Calculated properties

Within r²SCAN+rVV10, a neutral Mg vacancy defect (Vac_Mg) in Cs₄MgBr₆ (R3̄c) (Mg-rich) is found to have a formation energy of 7.3 eV. A neutral Sc vacancy in ScZr12In3 (P4/mmm) (Sc-rich) was studied in r²SCAN, where its formation energy equals 2.5 eV. Within r²SCAN, a neutral Au vacancy defect (Vac_Au) in K₃Au₃Sb₂ (R3̄m) (Au-rich) is found to have a formation energy of 1.1 eV. A neutral O vacancy defect (Vac_O) in dilithium metasilicate (Cmc2₁) (O-rich) was studied in HSE, where its formation energy equals 5.9 eV.